LAK on r2SCAN geometries gives rutile GeO2 (P42/mnm) with Mo on 4.17% of the Ge sites (1.5×10²¹ cm⁻³) (periodic array of neutral dopants, at the undoped r2SCAN lattice, no spin-orbit coupling) (remark: not checked against measurements; other states lie between the host-like edges) a theoretical bandgap shift upon doping, measured between the host-like band edges of 0.216 eV.